First-principles data

We ran an independent-particle absorption spectrum (r2SCAN+rVV10, shifted to G0W0's gap) on orthorhombic Y(BH4)Br2 in No. 23 (gap: G0W0, wavelength: 589, thickness: 500) and found that its Abbe value is 42.7.